MgZn2O3 (space group C2221), Al substituting for Mg, 1 in 8
functional: r2SCAN+D3(BJ)
energy of substitution: -0.31 eV

La2PtN2 (space group No. 139), arsenic substitutional on nitrogen (AsN), sublattice concentration 1/10
functional: r2SCAN+rVV10
energy of substitution: 1.80 eV

Ca2ZrPbO6 (space group No. 146), sulfur substitutional on oxygen (SO) (site 1 of 2), sublattice concentration 1/24
functional: DFT-PBEsol
remark: doubtful: the cell isn't fully relaxed
energy of substitution: 3.44 eV

Sr2Pd4GeAs3 (space group No. 21), sodium substitutional on strontium (NaSr), sublattice concentration 1/6
functional: r2SCAN+rVV10
energy of substitution: 2.18 eV

D022 VAl3 (space group No. 139), lead substitutional on aluminum (Pb_Al) (site 1 of 2), sublattice concentration 1/27
functional: SevenNet-l3i5 (machine-learned potential)
energy of substitution: 1.78 eV

WAl5 (space group No. 182), molybdenum substitutional on aluminum (MoAl) (site 3 of 3), sublattice concentration 1/30
functional: DFT-PBEsol
energy of substitution: 0.71 eV

Zr3S2Se4 (space group P3m1), Sb substituting for Se (site 4 of 4), 1 in 16
functional: HSE06+D3(BJ)
remark: doubtful: it includes the strain energy of another functional's geometry
energy of substitution: 2.85 eV

ZnBi2MnO6 (space group R3), Cd substituting for Zn, 1 in 4
functional: DFT-HSE06
energy of substitution: 1.19 eV

NiAs-type AlAs (space group P63/mmc), O substituting for As, 1 in 18
functional: DFT-r2SCAN
energy of substitution: -2.98 eV

V2W3N5 (space group No. 187), titanium substitutional on vanadium (Ti_V), sublattice concentration 1/8
functional: DFT-r2SCAN
remark: doubtful: the cells may differ in a second way, such as a distortion that only some of them made, so their differences needn't come from the stated change
energy of substitution: -1.25 eV

δ′-Ti2N (space group No. 141), cadmium substitutional on titanium (CdTi), sublattice concentration 1/20
functional: MS-B86bl
remark: doubtful: it includes the strain energy of another functional's geometry
energy of substitution: 3.55 eV

VRu2Ga (space group Fm-3m), Fe substituting for Ru, 1 in 16
functional: DFT-r2SCAN
energy of substitution: 1.06 eV

Y3Si2 (space group P4/mbm), Gd substituting for Y (4-fold site), 1 in 18
functional: DFT-HSE06
remark: doubtful
energy of substitution: 0.14 eV

CsRb2MgBr5 (space group No. 71), barium substitutional on rubidium (BaRb), sublattice concentration 1/8
functional: DFT-r2SCAN
remark: doubtful
energy of substitution: 0.72 eV

HgZn2S2Se (space group No. 156), gold substitutional on mercury (AuHg), sublattice concentration 1/4
functional: PET-OMat-S (machine-learned potential)
energy of substitution: 0.82 eV

cubic PdSe2, nickel substitutional on palladium (NiPd), sublattice concentration 1/8
functional: DFT-r2SCAN
energy of substitution: 0.18 eV